Calculated properties

| Crystal | Symmetry | Case | Theory | Remark | Result |
|---|---|---|---|---|---|
| MgAs4O8 | P-1 | - | DFT-PBEsol | doubtful: it relaxed to a cell whose proportions differ from the given one's by over 8% | hole effective mass (harmonic mean over directions) 1.601 mₑ; median ħω of optical transitions 6.464 eV |
| hexagonal SrHOBr | P6₃mc, hexagonal | - | DFT-PBEsol | - | hole effective mass (harmonic mean over directions) 1.244 mₑ |
| KNbO3 | Amm2 | at 10 GPa | mTASK | doubtful | hole effective mass (harmonic mean over directions) 1.446 mₑ |
| monoclinic BaSrLaBiO₆ | Cm, monoclinic | lattice fixed to that of BaSrLaTaO₆ | DFT-r2SCAN | doubtful | hole effective mass (harmonic mean over directions) 1.146 mₑ |
| monoclinic YCuS₂ | C2/m, monoclinic | lattice fixed to that of YCuSe₂ | DFT-HSE06 | doubtful | hole effective mass (harmonic mean over directions) 0.802 mₑ |
| K2NiF4-type dicalcium germanate | I4/mmm, tetragonal | - | WC | - | hole effective mass (harmonic mean over directions) 1.246 mₑ |
| triclinic Cd₃GeO₄ | P1, triclinic | - | HLE17 | - | hole effective mass (harmonic mean over directions) 0.745 mₑ; median ħω of optical transitions 5.284 eV |
| carbon dioxide phase III | - | uniaxial [100] strain of +2.4% | rev-vdW-DF2 | - | hole effective mass (harmonic mean over directions) 2.992 mₑ; strain energy 0.204 meV atom⁻¹; uniaxial normal stress (compression negative) 0.319 GPa |
| indium trichloride (InCl₃) | - | two-dimensional (2D) nanosheet | HLE17 | doubtful | hole effective mass (harmonic mean over directions) 3.376 mₑ |
| C8H6N2O2S4 | P-1 | - | r2SCAN+rVV10 | - | hole effective mass (harmonic mean over directions) 0.764 mₑ |
| monoclinic Cu₄CdSi₂S₇ | C2, monoclinic | - | TASK | doubtful | hole effective mass (harmonic mean over directions) 0.869 mₑ |
| anti-K2NiF4-type Ca₄Bi₂O | - | under biaxial strain of +1.5% in the (100) plane | DFT-PBEsol | - | hole effective mass (harmonic mean over directions) 0.171 mₑ; strain energy 3.395 meV atom⁻¹; mean in-plane normal stress in the tension-positive convention 1.491 GPa |
| orthorhombic Cu₄CdHgCl₈ | Amm2, orthorhombic | lattice fixed to that of Cu₄CdHgBr₈ | DFT (LDA) | - | hole effective mass (harmonic mean over directions) 1.024 mₑ |
| La4PtO8 | Cmmm | - | DFT-HSE06 | doubtful | hole effective mass (harmonic mean over directions) 4.827 mₑ |
| Er2CCl2 | P-3m1 | - | HSE06+D3(BJ) | - | hole effective mass (harmonic mean over directions) 0.977 mₑ; maximum local spin moment 2.991 Bohr magnetons |
| cubic neon (Ne) | Im3̄m, cubic | - | TASK | doubtful | hole effective mass (harmonic mean over directions) 7.054 mₑ |